Computed values

At the r2SCAN level, Ba2 Ni1 O6 Os1 in P63mc shows a ΔHf of -2.06 eV atom⁻¹.